DFT results

Calculations on CH3OH* on Rh(100) with rev-vdW-DF2 yield a ΔZPE_ads of 0.04 eV, a sum of net atomic Bader charges over the adsorbate of 0.06 e, an adsorbate-induced work function change, one adsorbate per 1.16 nm² of -0.66 eV and a maximum harmonic vibrational wavenumber of the adsorbate of 3522 cm-1.